Computed values

Crystal, Space group, Case, Theory, Remark, Result
trigonal SrAs2O6, #162, arsenic-site vacancy, HSE, -, transition level above valence band (-3/-4) 4.89 eV; transition level below conduction band (-3/-4) 0.71 eV; transition level above valence band (-4/-5) 5.03 eV; transition level below conduction band (-4/-5) 0.56 eV
orthorhombic C10H8CdCl2N2 (010), #50, "terminated by 2 H over 2 H and Cl, from the bulk band edges", HSE, -, electron affinity 3.02 eV
ferroelectric orthorhombic HfO2, -, complex formed by hafnium-site lanthanum and hafnium-site scandium, HSE, the host may rearrange around La_Hf–Sc_Hf(0), binding energy (positive if they attract) (between neutral defects) 1.07 eV
orthorhombic Ba2InSbSe5, #36, "antisite antimony on the indium sublattice, in the growth that favours it most", r2SCAN+rVV10 with HSE06 band edges, "further charges may be stable; By its imaginary polar vibration the perfect crystal would distort at 0 K, and these numbers are for the undistorted form", formation energy with Fermi level at valence band top (charge +2) -0.41 eV; formation energy with Fermi level at valence band top (charge +1) -0.06 eV; formation energy with Fermi level at valence band top (charge 0) 0.39 eV
chalcopyrite ZnGeP2, -, antisite phosphorus on the germanium sublattice, r2SCAN with HSE06 band edges, -, transition level above valence band (+1/0) 1.50 eV; transition level below conduction band (+1/0) 0.39 eV; transition level above valence band (0/-1) 1.69 eV; transition level below conduction band (0/-1) 0.20 eV
monoclinic In2Te2Se, #9, selenium-site vacancy, r2SCAN+rVV10 with HSE06 band edges, -, zero phonon line (hole capture at charge -1) 1.48 eV; relaxation energy (hole capture at charge -1) 0.34 eV; mean phonon energy (hole capture at charge -1) 11 meV; lower bound on the Huang Rhys factor (hole capture at charge -1) 32.0; classical barrier to nonradiative capture (hole capture at charge -1) 0.96 eV; emission peak if radiative (hole capture at charge -1) 1.14 eV
orthorhombic Ge2SeS, #26, "germanium-site vanadium, site 2b at 0.5 0.36 0.25", r2SCAN+rVV10 with HSE06 band edges, further charges may be stable, zero phonon line (hole capture at charge -2) 1.22 eV; relaxation energy (hole capture at charge -2) 0.28 eV; mean phonon energy (hole capture at charge -2) 17 meV; lower bound on the Huang Rhys factor (hole capture at charge -2) 16.0; classical barrier to nonradiative capture (hole capture at charge -2) 0.80 eV; emission peak if radiative (hole capture at charge -2) 0.94 eV
ilmenite-type MnSnO3 (10-14), -, "terminated by O over 2 O, from the bulk band edges", HSE, -, electron affinity 4.44 eV
trigonal Y3As2P (10-10), #164, terminated by Y (out of YAs) over As (out of YAs) and YP, r²SCAN, -, work function 2.33 eV
triclinic Cu2InAlSeS3 (10-1), #1, "terminated by Cu over Se, from the bulk band edges", r²SCAN, -, electron affinity 4.05 eV
triclinic CaZrGeO5, #2, "calcium-site lithium, in the growth that favours it most", r2SCAN with HSE06 band edges, further charges may be stable, formation energy with Fermi level in mid gap 0.44 eV
Mn3Sb4(N2H4)2(OH)2S8, P-1, "(001) surface, ending in Sb over S, S, Sb and S", r2SCAN+rVV10, -, moment within spheres of topmost atoms (Mn) 4.08 μB
tetragonal SnO, -, complex formed by tin-site gallium and tin-site sodium, HSE, -, binding energy (positive if they attract) (Fermi level at the valence band's top) 0.35 eV; binding energy (positive if they attract) (Fermi level at mid-gap) 0.13 eV; binding energy (positive if they attract) (Fermi level at the conduction band's bottom) -0.09 eV; binding energy (positive if they attract) (between neutral defects) 0.51 eV
trigonal Sr3P6O6N8, #147, small electron polaron, r²SCAN, -, trapping energy 1.40 eV; level below conduction band 5.08 eV; distortion energy 3.68 eV
Ca0.75Y0.25Mn2Ge2, #139, randomly substituted solid solution, r²SCAN, -, mean sizes of spin moments in atomic spheres (Mn) 3.62 μB
orthorhombic TlSnPS4 (110), #33, "terminated by Tl over S, from the bulk band edges", r2SCAN+rVV10, -, electron affinity 3.37 eV
monoclinic HfZrO4, #7, "complex formed by oxygen-site fluorine and zirconium-site yttrium, an ordered alloy", r²SCAN, -, metastable transition level above valence band (0/-1) 4.62 eV; metastable transition level above valence band (-1/-2) 4.57 eV
CuNiF5, P-1, "(100) surface, ending in F over F and CuNi", r²SCAN, "The work function lies outside the usual range, so it may be wrong", work function 6.87 eV
tetragonal MnInAlTe4 (100), #82, terminated by a half-occupied layer of Te over MnInAl, r2SCAN+rVV10, -, surface energy 0.55 J/m2
monoclinic As2Se2S, #12, "antisite sulfur on the selenium sublattice, site 4i at 0.27 0 0.33", r2SCAN+rVV10 with HSE06 band edges, -, zero phonon line (electron capture at charge -1) 0.71 eV; relaxation energy (electron capture at charge -1) 0.41 eV; mean phonon energy (electron capture at charge -1) 20 meV; lower bound on the Huang Rhys factor (electron capture at charge -1) 20.7; classical barrier to nonradiative capture (electron capture at charge -1) 0.06 eV
corundum (Al2O3), -, complex formed by aluminum-site carbon and an oxygen self-interstitial, HSE, C_Al–O_i(-7) is lower with its parts further apart; the host may rearrange around C_Al–O_i(-7); some electrons of C_Al–O_i(-7) may be the host's own; C_Al–O_i(-7) may not be converged; the host may rearrange around C_Al(-3), binding energy (positive if they attract) (C_Al(-3) + O_i(-2) + 2 e⁻ → C_Al–O_i(-7)) 0.73 eV
monoclinic SrGaTaO5, #15, "oxygen-site vacancy, site 8f at 0.2 0.44 0.91", r2SCAN with HSE06 band edges, further charges may be stable, zero phonon line (hole capture at charge 0) 2.96 eV; relaxation energy (hole capture at charge 0) 1.34 eV; mean phonon energy (hole capture at charge 0) 54 meV; lower bound on the Huang Rhys factor (hole capture at charge 0) 25.1; classical barrier to nonradiative capture (hole capture at charge 0) 0.49 eV; emission peak if radiative (hole capture at charge 0) 1.62 eV
orthorhombic CsTmZnSe3, #63, antisite thulium on the cesium sublattice, r2SCAN+rVV10 with HSE06 band edges, further charges may be stable, unpaired electrons outside 4f shells (charge +2) 0.00; unpaired electrons outside 4f shells (charge -1) 1; unpaired electrons outside 4f shells (charge -2) 0.00
rock salt LaBi (100), -, terminated by LaBi over LaBi, r2SCAN+rVV10, -, work function 3.80 eV
monoclinic K3VO3S, #11, sulfur-site fluorine, r2SCAN with HSE06 band edges, -, unpaired electrons (charge +1) 0.00; unpaired electrons (charge 0) 1; unpaired electrons (charge -1) 0.00
orthorhombic AgHg2BS4 (100), #31, "terminated by AgBS2 over S, from the bulk band edges", r²SCAN, -, ionization potential 5.93 eV
cubic Tm3Ni6Al2 (100), #229, terminated by Tm4Ni4 over 4 Ni, r²SCAN, -, work function 3.19 eV
ZrSiS0.75Se0.25, #129, randomly substituted solid solution, r²SCAN, -, volume 17.5 Å³/atom
tetragonal Na2ZnV2O7 (101), #113, "terminated by O (out of 3 O) over Na, 2 O (out of 3 O) and V", r²SCAN, -, filled surface states above valence top 0.59 eV; tensile surface stress averaged over directions 0.7 N/m
GaN, -, complex formed by nitrogen-site phosphorus and a beryllium interstitial defect, HSE, shallow levels aren't counted, highest stable charge 2 e
FeB, I41/amd, "(101) surface, ending in Fe over B and Fe", r²SCAN, -, surface energy 2.97 J/m2
Zn3In2Se6, R3, "Se vacancy, site 3a at 0 0 0.3", DD-RSH-CAM, further charges may be stable, transition level above valence band (+2/0) 1.46 eV; transition level below conduction band (+2/0) 0.85 eV